Simulation summary

bond scission in adsorbed CHOH yielding HCO* + H* on the Si/Ti-terminated (131) plane of the C54 polymorph of TiSi$_{2}$ (Miller indices for a < b < c) | optB88-vdW//rev-vdW-DF2 (remark: the same calculation in rev-vdW-DF2 missed its lab check) | energy barrier for the surface reaction from the adsorbed initial state 0.56 eV